Simulation summary

## Al₂O₃ on InGaZnO₄ (both amorphous), added Cl atom (bonded to 1 Zn at 2.36 Å and 1 Al at 2.49 Å with an angle of 141°; 0.5 Å into the amorphous InGaZnO4 from the interface) at an O vacancy with added 2 Cl (charge +2; 1.2 Å into the amorphous InGaZnO4 from the interface) in a stack
HSE06 results
remark: one small model of the interface; includes a wider rearrangement of the stack
intrinsic-atomic-orbital (IAO) charge of Cl (ground state): -0.35 e